Simulation summary

* Pca2_1 ZrO2 (001) slab in vacuum (6 cation layers), polar direction c, 1×2 lateral cell, positive face capped with 2 OH⁻ and negative face with 2 H⁺, 1 Ca atoms on the Zr sublattice and 1 vacant O site per 53 Å² cell, dopants confined to the outermost cation layer of the negative-polarity face: one-shot HSE06 on r²SCAN+rVV10 orbitals and geometries (remark: the same calculation in r2SCAN+rVV10 missed its lab check; includes a lasting rearrangement of the host; includes a rearrangement of a face with the dopants in the middle) Ca segregation energy from the middle of the slab, negative values favourable -0.668 eV per Ca